- titanium monosilicide in Pnma, orthorhombic, Ti-rich by 0.2 at.%: r2SCAN + transition-state theory with r2SCAN vibrations (remark: this method missed its lab check on diffusion in compounds; leaves out a mechanism that could be faster; a lower path may exist; uses lower magnetic states in which it wasn't relaxed) E_a(Ti, ∥ c, 300 °C) for net transport, non-tracer 3.09 eV, lg D of Ti parallel to c at 100 °C, mass-transport diffusivity rather than tracer diffusivity, D in cm² s⁻¹ -45.8, lg D of Ti parallel to c at 300 °C, mass-transport diffusivity rather than tracer diffusivity, D in cm² s⁻¹ -31.1, lg D of Ti parallel to c at 400 °C, mass-transport diffusivity rather than tracer diffusivity, D in cm² s⁻¹ -27.1, c-axis diffusion prefactor D_0 for net mass transport of Ti (non-tracer) 0.0001 cm²/s, V_a of D_Ti parallel to the c-axis (net-transport diffusivity, not tracer) 0.70 atomic volumes